DFT results

low-density non-crystalline InGaZnO4 (mass density 5.53 g/cm³), metal with the most spin at an O vacancy holding one H (charge 0; with one electron trapped on metals); HSE06 on r2SCAN geometries (remark: not checked against measurements; a learned potential made the glass; this method's Ga and In couplings were 30 to 70% too small in two measured radicals; the isotropic part lacks core polarization; such forms are almost never the stable ones; most sites may ionize in a larger cell); isotropic ¹¹⁵In hyperfine coupling (mean over 15 sites where that is In): 4898 MHz; isotropic ¹¹⁵In hyperfine coupling (lowest of 15 sites where that is In): 2587 MHz; isotropic ¹¹⁵In hyperfine coupling (highest of 15 sites where that is In): 8928 MHz; scatter (1σ) of the isotropic ¹¹⁵In hyperfine coupling (over 15 sites where that is In): 1663 MHz; isotropic ¹¹⁵In hyperfine coupling (mean over the 5 sites where it's bonded to 3 O): 6330 MHz; isotropic ¹¹⁵In hyperfine coupling (mean over the 6 sites where it's bonded to 4 O): 4472 MHz
amorphous oxide with a metal composition of In:Ga:Zn = 1:3:2, In atom (neighbours O at 2.05, 2.10, 2.11, 2.24 and 2.27 Å; nearest metal Ga at 3.03 Å; 4.26 Å from the defect) at an O vacancy (charge +1; the missing O was bonded to 1 In and 2 Zn; nearest metals In at 2.0 Å, Zn at 2.0 Å, Zn at 2.5 Å, In at 3.4 Å and In at 3.4 Å); DFT-r2SCAN (remark: not checked against measurements; a learned potential made the glass; this method's Ga and In couplings were 30 to 70% too small in two measured radicals; the isotropic part lacks core polarization; this form is never the stable one in HSE06); isotropic ¹¹⁵In hyperfine coupling: 56.4 MHz; principal ¹¹⁵In hyperfine value (smallest in size): 55.8 MHz; principal ¹¹⁵In hyperfine value (middle in size): 56.3 MHz; principal ¹¹⁵In hyperfine value (largest in size): 57.1 MHz
amorphous oxide with a metal composition of In:Ga:Zn = 4:1:1, In atom (neighbours O at 2.04, 2.07, 2.13 and 2.15 Å; nearest metal Zn at 3.14 Å; 2.51 Å from the defect) at an O vacancy holding one H (charge 0; as H on metal; the missing O was bonded to 1 In and 2 Ga; nearest metals In at 1.9 Å, Zn at 2.0 Å, In at 2.4 Å, In at 2.5 Å and Ga at 3.4 Å); DFT-r2SCAN (remark: not checked against measurements; a learned potential made the glass; the structure isn't a minimum in HSE06; this method's Ga and In couplings were 30 to 70% too small in two measured radicals; the isotropic part lacks core polarization; this form is never the stable one in HSE06); isotropic ¹¹⁵In hyperfine coupling: -36.7 MHz; principal ¹¹⁵In hyperfine value (smallest in size): -25.9 MHz; principal ¹¹⁵In hyperfine value (middle in size): -40.5 MHz; principal ¹¹⁵In hyperfine value (largest in size): -43.8 MHz
amorphous In-Ga-Zn oxide (In:Ga:Zn = 1:3:6), In atom (neighbours O at 2.03, 2.06, 2.09 and 2.14 Å; nearest metal Zn at 3.19 Å; 5.13 Å from the defect) at an O vacancy (charge +1; the missing O was bonded to 4 Zn; nearest metals Zn at 1.9 Å, Zn at 2.0 Å, Zn at 2.3 Å, Zn at 2.5 Å and Zn at 2.6 Å); HSE06 on r2SCAN geometries (remark: not checked against measurements; a learned potential made the glass; it may ionize in a larger cell; this method's Ga and In couplings were 30 to 70% too small in two measured radicals; the isotropic part lacks core polarization; this form is never the stable one in HSE06); isotropic ¹¹⁵In hyperfine coupling: 155 MHz; principal ¹¹⁵In hyperfine value (smallest in size): 153 MHz; principal ¹¹⁵In hyperfine value (middle in size): 155 MHz; principal ¹¹⁵In hyperfine value (largest in size): 157 MHz
amorphous oxide with a metal composition of In:Ga:Zn = 1:1:2, In atom (neighbours O at 2.13, 2.16, 2.18 and 2.24 Å; nearest metal Zn at 3.23 Å; 1.96 Å from the defect) with the most spin in its sphere at an O vacancy (charge +1; the missing O was bonded to 2 In and 2 Zn; nearest metals Zn at 1.9 Å, In at 2.0 Å, In at 2.5 Å, Zn at 3.0 Å and Ga at 3.4 Å); DFT-r2SCAN (remark: not checked against measurements; a learned potential made the glass; this method's Ga and In couplings were 30 to 70% too small in two measured radicals; the isotropic part lacks core polarization; this form is never the stable one in HSE06); isotropic ¹¹⁵In hyperfine coupling: 3033 MHz; principal ¹¹⁵In hyperfine value (smallest in size): 2954 MHz; principal ¹¹⁵In hyperfine value (middle in size): 2956 MHz; principal ¹¹⁵In hyperfine value (largest in size): 3190 MHz
amorphous In-Ga-O with In:Ga = 3:1, In atom (neighbours O at 2.01, 2.05, 2.10 and 2.18 Å; nearest metal In at 3.25 Å; 2.27 Å from the defect) at an O vacancy (charge +1; the missing O was bonded to 4 In; nearest metals In at 2.2 Å, In at 2.3 Å, In at 2.3 Å, In at 2.4 Å and In at 3.6 Å); HSE06 on r2SCAN geometries (remark: not checked against measurements; a learned potential made the glass; it may ionize in a larger cell; this method's Ga and In couplings were 30 to 70% too small in two measured radicals; the isotropic part lacks core polarization; this form is never the stable one in HSE06); isotropic ¹¹⁵In hyperfine coupling: 454 MHz; principal ¹¹⁵In hyperfine value (smallest in size): 432 MHz; principal ¹¹⁵In hyperfine value (middle in size): 435 MHz; principal ¹¹⁵In hyperfine value (largest in size): 496 MHz
amorphous In-Ga-Zn oxide (In:Ga:Zn = 2:1:1), In atom (neighbours O at 2.06, 2.15, 2.18, 2.20 and 2.28 Å; nearest metal In at 3.32 Å; 4.73 Å from the defect) at an O vacancy (charge +1; the missing O was bonded to 2 In and 2 Zn; nearest metals Zn at 1.8 Å, Zn at 1.9 Å, In at 2.0 Å, In at 2.4 Å and Ga at 3.7 Å); LAK on r2SCAN geometries (remark: not checked against measurements; a learned potential made the glass; it may ionize in a larger cell; the isotropic part lacks core polarization; this form is never the stable one in HSE06); isotropic ¹¹⁵In hyperfine coupling: 156 MHz; principal ¹¹⁵In hyperfine value (smallest in size): 154 MHz; principal ¹¹⁵In hyperfine value (middle in size): 154 MHz; principal ¹¹⁵In hyperfine value (largest in size): 161 MHz
amorphous oxide with a metal composition of In:Ga:Zn = 2:1:2, In atom (neighbours O at 2.11, 2.14, 2.15 and 2.30 Å; nearest metal Ga at 2.97 Å; 1.7 Å from the defect) with the most spin in its sphere at an O vacancy (charge +1; the missing O was bonded to 2 In and 1 Ga; nearest metals In at 1.7 Å, In at 2.1 Å, Ga at 2.1 Å, Ga at 3.2 Å and Zn at 3.4 Å); LAK on r2SCAN geometries (remark: not checked against measurements; a learned potential made the glass; it may ionize in a larger cell; the isotropic part lacks core polarization; this form is never the stable one in HSE06); isotropic ¹¹⁵In hyperfine coupling: 2489 MHz; principal ¹¹⁵In hyperfine value (smallest in size): 2414 MHz; principal ¹¹⁵In hyperfine value (middle in size): 2422 MHz; principal ¹¹⁵In hyperfine value (largest in size): 2632 MHz